DFT results

Ti2Cu2Al11Ga [P1] (close pair) was studied in HISS (remark: doubtful: it includes the strain energy of another functional's geometry), where its interaction energy of the pair (negative for attraction) equals -0.153 eV.
Within DFT-HSE06, Sn2Ge2BSi7 [Cm] (far pair) (remark: doubtful: it includes the strain energy of another functional's geometry) is found to have an interaction energy of the pair (negative for attraction) of -0.186 eV.
Rh3Al2Pt22 [P1] (close pair) was studied in DFT-r2SCAN (remark: doubtful: the reference from which the result counts may be unsound), where its interaction energy of the pair (negative for attraction) equals 0.201 eV.
monoclinic Pt14BiSi20 [Pm] (intermediate pair configuration) was studied in DFT-HSE06 (remark: doubtful: it includes the strain energy of another functional's geometry), where its interaction energy of the pair (negative for attraction) equals -0.063 eV.
Cs3Y3Zn3BiSe8 [Cm] (middle pair) was studied in r²SCAN+D3(BJ)-ATM (remark: doubtful), where its interaction energy of the pair (negative for attraction) equals -0.331 eV.
monoclinic Ir2W2PO9 [Cm] (distant dopant pair) was studied in DFT-HSE06 (remark: doubtful: it includes the strain energy of another functional's geometry), where its interaction energy of the pair (negative for attraction) equals 0.810 eV.
triclinic Y4Zn2Ge2AsN7 [P1] (intermediate pair configuration) was studied in DFT (LDA) (remark: doubtful: it includes the strain energy of another functional's geometry), where its interaction energy of the pair (negative for attraction) equals 2.415 eV.
Within WC, orthorhombic Sr7TaO8 [Fmm2] (closely spaced dopants) (remark: doubtful: it includes the strain energy of another functional's geometry) is found to have an interaction energy of the pair (negative for attraction) of -0.741 eV.
triclinic AlGe13C2 [P1] (distant dopant pair) was studied in DFT-HSE06 (remark: doubtful: it includes the strain energy of another functional's geometry), where its interaction energy of the pair (negative for attraction) equals 0.043 eV.
Ti4Si2CdSb5 [Cm] (far pair) was studied in DFT (LDA) (remark: doubtful: it includes the strain energy of another functional's geometry), where its interaction energy of the pair (negative for attraction) equals -0.363 eV.
Within HISS, monoclinic AlIn8As9 [Cm] (intermediate pair configuration) (remark: doubtful: it includes the strain energy of another functional's geometry) is found to have an interaction energy of the pair (negative for attraction) of -0.050 eV.
Within DFT-HSE06, monoclinic Ca2Co4Ga5Ge [Cm] (intermediate pair configuration) (remark: doubtful: it includes the strain energy of another functional's geometry) is found to have an interaction energy of the pair (negative for attraction) of -0.111 eV.
Ge23Se [P1] (close pair) was studied in PET-OMAD-S (machine-learned potential) (remark: doubtful: the cells may differ in a second way, such as a distortion that only some of them made, so their differences needn't come from the stated change), where its interaction energy of the pair (negative for attraction) equals -0.190 eV.
Within PET-OMat-S (machine-learned potential), FeGe5N6O3 [P1] (far pair) is found to have an interaction energy of the pair (negative for attraction) of 0.750 eV.
Y4Ru6SiGe9 [P-1] (close pair) was studied in HSE12s (remark: doubtful: it includes the strain energy of another functional's geometry), where its interaction energy of the pair (negative for attraction) equals -0.012 eV.
Within SCAN0, Cs4In2SeCl9 [Cm] (close pair) (remark: doubtful: it includes the strain energy of another functional's geometry) is found to have an interaction energy of the pair (negative for attraction) of -2.254 eV.
Rb6Ag3Cr3Se2Cl16 [P1] (far pair) was studied in PET-OMat-S (machine-learned potential), where its interaction energy of the pair (negative for attraction) equals -0.079 eV.
Y6Li2Cu10Sn3Ge9 [P1] (close pair) was studied in PET-OMat-S (machine-learned potential), where its interaction energy of the pair (negative for attraction) equals -0.071 eV.
Within DFT-HSE06, Mg4MnNi7 [C2221] (middle pair) (remark: doubtful: it includes the strain energy of another functional's geometry) is found to have an interaction energy of the pair (negative for attraction) of 2.097 eV.
Within HSE12, monoclinic Mg5Pt20Zn13Sn2 [C2/m] (intermediate pair configuration) (remark: doubtful: it includes the strain energy of another functional's geometry) is found to have an interaction energy of the pair (negative for attraction) of -0.030 eV.
Within r²SCAN+D3(BJ), monoclinic Bi6S11I [Cm] (distant dopant pair) is found to have an interaction energy of the pair (negative for attraction) of -0.479 eV.
triclinic Y3Sc2AlPN5 [P1] (distant dopant pair) was studied in DFT-r2SCAN, where its interaction energy of the pair (negative for attraction) equals 0.346 eV.
Within DFT-PBEsol, triclinic Cs6Li9S2Br13 [P1] (intermediate pair configuration) is found to have an interaction energy of the pair (negative for attraction) of -1.954 eV.
triclinic SrNi10Au2B6 [P1] (distant dopant pair) was studied in DFT-HSE06 (remark: doubtful: it includes the strain energy of another functional's geometry), where its interaction energy of the pair (negative for attraction) equals -0.119 eV.